DFT results

formula  space group  case  method  remark  result
reaction AlH3(N(CH3)3)* → AlH2(N(CH3)3)* + H* on Al/Ir-terminated IrAl(110) precovered with 3.9 Al per nm²  -  1.02 nm² cell  harmonic transition-state theory on rev-vdW-DF2  this method missed its lab check on clean surfaces' barriers; the barrier may be far too high, as the path may not begin at the reactant's lowest pose; the saddle has no imaginary mode on a rigid slab; an earlier saddle may be higher; may be too fast, as any rise to the separated fragments isn't counted  log10 of the reactive sticking coefficient at 300 °C 0.0
hydroxyl-terminated hexagonal La<sub>2</sub>O<sub>3</sub>(0001) with a surface OH density of 10.0 nm⁻²  -  C atom (in C8H20N2OTa; bonded to 2 H, N and C; one of 2 alike) of the adsorbed product of the step O-Ta(NtBu)(NEt2)2* + H2O → O-Ta(NtBu)(NEt2)(OH)* + HNEt2 (earlier: Ta(NtBu)(NEt2)3 binds at O-H and loses NEt2 as HNEt2), coverage 0.83 per nm²  PBEsol ΔSCF on r2SCAN+rVV10 geometries  not checked against measurements; one of several forms of this termination; the surface is metastable, as it has a lower form; the product may have lower forms; a little less sure, as it converged slowly  core-level C 1s binding-energy shift (relative to C bonded to 2 H, N and C in gaseous Ta(NtBu)(NEt2)3, a mean over 6 such atoms) -1.45 eV
ZrO<sub>2</sub>(-111) (monoclinic, fluorinated surface, 18.0 F/nm²)  -  reaction Zr(OCH3)2* + F* + Si(CH3)3(OCH3)(g) → Zr(OCH3)3* + SiF(CH3)3(g) at a top Zr atom (originally bonded to 6 F; already out on the surface, 6.4 Å from its lattice site), in a rebuilt form of the surface, 1.33 nm² cell  HSE06-D3(BJ)//r2SCAN+rVV10  not checked against measurements; includes a rearrangement of the surface; the surface has many rebuilt forms, and lower ones may exist; the surface is metastable, as it has a lower form  energy of reaction for ligand uptake -0.32 eV
clean GaAs(110) surface  -  reaction NH3(g) → NH2* + H* (dissociative adsorption; NH2 goes to the Ga atom and H to the As atom) at two bonded surface atoms (bare Ga and bare As), 1.35 nm² cell  r2SCAN+rVV10  this method missed its lab check on barriers  activation barrier from the adsorbed state 2.13 eV; transition-state energy relative to the separated reactants 0.79 eV; activation energy for the back reaction 1.00 eV
hydroxylated m-HfO<sub>2</sub>(-111) with terminal and bridging OH coverages of 2.3 and 2.3 nm⁻²  -  C atom (bonded to O and S, and to O of the surface) of intact adsorbed COS, coverage 0.76 per nm²  r2SCAN ΔSCF on r2SCAN+rVV10 geometries  not checked against measurements; at best metastable, as a reacted form is lower; less sure, as electrons probably drifted into a level that the hole pulls down  C 1s binding energy shift relative to C bonded to O and S in gas-phase COS -1.57 eV; final-state (screening) part of the C 1s shift relative to C bonded to O and S in gaseous COS -2.12 eV
hydroxylated β-Ga<sub>2</sub>O<sub>3</sub>(010) surface with 5.8 terminal and 5.8 bridging OH groups per nm²  -  Zr atom (in Cl3Zr; bonded to 3 Cl, and to 3 O of the surface) of the adsorbed product of the step O-H* + ZrCl4 → O-ZrCl3* + HCl, coverage 0.73 per nm²  HSE06 ΔSCF on r2SCAN+rVV10 geometries  its lab check passed, but had no case like this; its calibration, in a metal, may not carry over; the product may have lower forms; less sure for a transition metal in a compound  Zr 3d5/2 BE (vs. E<sub>vac</sub> of the adsorbate-free surface, one-point calibration to experiment) 187.54 eV
interstitial hydrogen near the interface between Al<sub>2</sub>O<sub>3</sub> and Si(001)  -  0.8 Å into the Si from interface 1, the upper (001) face of Si against Al2O3, bonded to 1 O at charge +1, bonded to 1 Si at charge -1  HISS  one site in one model; one charge is only metastable; its rebonding leaves an atom further out short of a bond; its depth differs with its charge; the same calculation in HSE06 missed its lab check  thermodynamic charge-state transition energy (+1/-1) from the top of the silicon valence band 1.55 eV
amorphous Ga-Zn oxide (Ga:Zn = 5:1)  -  Ga atom (bonded to 4 O; 3.28 Å from the defect) at an O vacancy (charge 0; the missing O was bonded to 2 Ga and 1 Zn; nearest metals Ga at 1.6 Å, Ga at 1.7 Å, Zn at 2.6 Å, Ga at 3.0 Å and Ga at 3.3 Å)  r2SCAN  not checked against measurements; a learned potential made the glass; with the core hole its sign may differ  initial-state Ga 1s binding energy relative to the average for gallium in the defect-free film 0.41 eV; initial-state Ga 1s core-level binding energy shift relative to the same atom in the defect-free structure 0.17 eV
a shorted capacitor of monoclinic (P21/c) Hf0.5Zr0.5O2 (001) between RuAl(110) electrodes  -  8 cation planes thick, ordered alloy, clamped to the polar phase's lattice, twofold axis a along the polar phase's long axis, CsCl-type RuAl strained to fit the film, abrupt single-domain model  PBEsol on r2SCAN+rVV10 geometries  not checked against measurements  total energy referenced to the corresponding polar-phase capacitor -38 meV per formula unit; part of the energy relative to the polar capacitor that comes from the two interfaces and the field 0.10 J m-2
baddeleyite (ZrO<sub>2</sub>)  -  Cl replacing O, on the O site with 3 Zr neighbours at a mean 2.09 Å, net spin 0 μB at charge +1 and 1 μB at charge 0  r2SCAN  this method missed its lab check  (+1/0) level relative to the valence band maximum 4.05 eV; (+1/0) level's depth below the conduction band minimum 0.11 eV
Cu at the Σ11 (113)[1-10] symmetric tilt grain boundary in fcc Al  -  substituting for Al, 2.52 solute atoms per nm²  PBEsol + Landauer transport  the same calculation in r2SCAN missed its lab check on pure metals' clean boundaries; may not be converged  added area-specific resistance vs. the undoped boundary 0.048 fΩ m²; specific resistance (resistance × area) 0.338 fΩ m²; mean probability of electron backscattering at the interface 33.9 %; Landauer conductance per unit area 1.003 ×10¹⁵ S/m²
amorphous 2:3:1 indium-gallium-zinc oxide  -  hydroxyl's O at interstitial H (charge -1; with two electrons trapped on metals)  HSE06 ΔSCF on r2SCAN geometries  a learned potential made the glass; without the cell's charged background, about 0.2 eV higher per unit of positive charge; some sites may ionize in a larger cell; some sites aren't minima in HSE06; some sites include a lasting rearrangement of the glass; most sites are probably less stable than at charge +1  mean shift in O 1s core-electron binding energy (ΔCEBE) across the 3 sites whose first coordination shell is 3 In, measured from the O average in the defect-free film 0.85 eV; site-averaged oxygen 1s core-electron binding energy shift (ΔCEBE) for the 7 sites bonded to 1 indium and 1 gallium atoms, relative to the oxygen mean in the defect-free film 0.64 eV; site-averaged oxygen 1s core-electron binding energy shift (ΔCEBE) for the 3 sites bonded to 1 indium and 1 zinc atoms, relative to the oxygen mean in the defect-free film 0.59 eV
polar orthorhombic (Pca21) HfO<sub>2</sub> with Y on 12.5% of the cation sites and Mo on 6.25% of the cation sites  -  stress-free, one quasi-random Hf26Y4Mo2O64 cell  LDA  -  mean static dielectric constant at fixed strain 23.1; static k value along the long a-axis at fixed strain 19.8; ε<sub>22</sub>(0), electronic plus ionic, at fixed strain 25.8; low-frequency dielectric constant along [001], the polar axis, at constant strain 23.5
wurtzite AlN  P63mc  C on N's site next to interstitial H, charge +4, C1 symmetry, atom: the defect's H, with 1 C as neighbours  r2SCAN  the structure may be metastable in r2SCAN  Einstein frequency along the stiffest axis (all other atoms fixed) 3069 cm-1; single-atom vibrational frequency along the axis of intermediate stiffness with all other atoms frozen 1286 cm-1; ν̃_E (softest axis, all other atoms fixed) 1073 cm-1
substitutional Zn on the Sn site adjacent to a S vacancy in freestanding single-layer 1T-SnS<sub>2</sub>  -  -  HSE06  not checked against measurements  formation energy when neutral (from hcp Zn, α-Sn and α-S) 1.06 eV
the reaction NiCp2* → Ni(cyclo[CCHCHCHCH])(Cp)* + H* on Ni/Si-terminated NiSi(010) (axes b < a < c)  -  -  r2SCAN+rVV10//rev-vdW-DF2  this method puts whole depositions too far uphill; an adsorbate's ring lies on the surface, and has nearly left its metal  surface reaction energy ΔE, each adsorbate in its own cell -1.99 eV
F-terminated α-Al<sub>2</sub>O<sub>3</sub>(0001) (10.2 F/nm²)  -  ligand transfer F* + GaCl3 → Cl* + GaFCl2, which hands Cl to a top Al atom (originally bonded to 2 O and 2 F), 1.37 nm² cell  transition-state theory on r2SCAN+rVV10  this method missed its lab check on barriers; a higher saddle may lie on the way; the products lie above the transition state; the starting site has a lower form  log10 of the first-order rate constant in s⁻¹ for reaction of the adsorbed reactant at 150 °C 7.0; log10 of the first-order rate constant in s⁻¹ for reaction of the adsorbed reactant at 250 °C 8.0; log10 of the first-order rate constant in s⁻¹ for reaction of the adsorbed reactant at 350 °C 8.7
amorphous 3:1:1 indium-gallium-zinc oxide  -  In atom (neighbours O at 2.06, 2.13, 2.13, 2.14 and 2.19 Å; nearest metal In at 3.13 Å; 2.26 Å from the defect) at an O vacancy (charge +2; the missing O was bonded to 2 In and 1 Ga; nearest metals Ga at 2.1 Å, In at 2.2 Å, In at 2.3 Å, In at 3.2 Å and Zn at 3.3 Å)  LAK on r2SCAN geometries  such values missed their lab check, which had only other elements; a learned potential made the glass; includes a lasting rearrangement of the glass  C_Q(¹¹⁵In) 296 MHz; quadrupolar asymmetry parameter η<sub>Q</sub> 0.54
alpha-quartz SiO2  P3221  N on O's site next to interstitial F, net spin 1 μB at charge +1 and 0 μB at charge 0  DD-r2SCAN  -  (+1/0) level relative to the valence band maximum 3.41 eV; (+1/0) level's depth below the conduction band minimum 7.17 eV
beryllium-doped wurtzite ZnO (8.33% of cation sites)  -  (0001) film at +1% biaxial strain, one quasi-random Zn44Be4O48 cell, lowest unconstrained path found for polarization reversal in 48 formula units  PBEsol  not checked against measurements  switching barrier E<sub>b</sub> 53.3 meV per formula unit
F-terminated bixbyite In<sub>2</sub>O<sub>3</sub>(111) (3.4 F nm⁻²)  -  reaction In(en)* + 3 F* → In vacancy + InF3(en)(g) (en = ethylenediamine) at a top In atom (originally bonded to 3 O and 3 F), 1.78 nm² cell  HSE06-D3(BJ)//r2SCAN+rVV10  not checked against measurements  E<sub>des</sub>(etch product) 5.64 eV
oxygen-vacancy–nitrogen complex near the interface of an amorphous Al<sub>2</sub>O<sub>3</sub> film on amorphous InGaZnO<sub>4</sub>  -  2.0 Å into the amorphous Al2O3 from interface 1  HSE06  one site in one model; the defect moves or rebonds away from this site; this method missed its lab check  isotropic HFCC (14N) of the atom with the largest spin population, charge state +4 51.2 MHz
tantalum interfacial diffusion at the coincidence-lattice interface of Ru(0001) against Ti-terminated TiN(111)  -  matched at 16:13 surface cells, rotated by 13.9°, TiN strained by 0.3% and 0.3%  RPBE  the same calculation in r2SCAN missed its lab check; an idealized interface  segregation energy, E<sub>seg</sub>, with respect to the most stable bulk site in Ru (negative for attraction) -0.16 eV
reaction Co(CH3C(O)CC(CH3)O)(acac)2* → Co(acac)2* + CH3C(O)CC(CH3)O* on Co/Si-terminated CoSi2(110)  -  acac: acetylacetonate  r2SCAN+rVV10//rev-vdW-DF2  the same calculation in rev-vdW-DF2 missed its lab check; the barrier may be too low, as DFT didn't follow the whole path; the saddle is mainly another motion than the bond's breaking  reaction barrier measured from the adsorbed reactant 0.15 eV